Mo7Ca8Ba8TeF56(001) (P1) by r2SCAN+U => surface energy 0.49 J m⁻²
GdO(100) (Fm-3m) by r2SCAN => surface energy 0.96 J m⁻²
Ga2CaO4(100) (Fd-3m) by r2SCAN (remark: may be polar) => surface energy 1.35 J m⁻²
RuNi3Si4 (Pm) by r2SCAN => D_calc 6.56 g/cm³, formation energy ΔEcp relative to the most competing phases 7 meV per atom, cohesive energy 5.39 eV per atom, density of states at the Fermi energy 0.20 per eV per atom
In2PbNa2O6(10-1) (C2/m) by r2SCAN => surface energy 0.74 J m⁻²
Ge3AsP2 (C2/m) by rev-vdW-DF2 => E_f -0.02 eV per atom
GeSb2Te4 (R3m) by r2SCAN+rVV10 => shear modulus μ 22 GPa, Young's modulus (Y) 54 GPa
TlBiS2 (R-3m) by HSE06 => theoretical VBM–CBM gap 0.83 eV [expt.: band gap = 0.4 eV]